{"formula": "GeTe2", "sg": "P42/nmc", "xc": "MACE-MPA-0 (machine-learned potential)", "remark": "doubtful: it includes the strain energy of another functional's geometry", "ΔEf [eV/atom]": 0.00}
{"formula": "LiAgAu2I8", "sg": "P-1", "xc": "SevenNet-0+D3(BJ) (machine-learned potential)", "ΔEf [eV/atom]": -0.58}
{"formula": "AgCu3Al", "sg": "R3m, #160", "xc": "DFT (PBE)", "a-axis lattice constant [Å]": 2.750, "unit-cell parameter c [Å]": 32.02, "density [g/cm³]": 7.735, "mean nearest-neighbor separation [Å]": 2.611}
{"formula": "ordered In0.2Ga0.8Sb", "sg": "R3m, #160", "case": "+1% biaxial strain in the (0001) plane", "xc": "DFT (PBEsol)", "E_strained − E_unstrained [meV atom⁻¹]": 1.789, "mean in-plane stress σ∥ (positive = tensile) [GPa]": 0.969}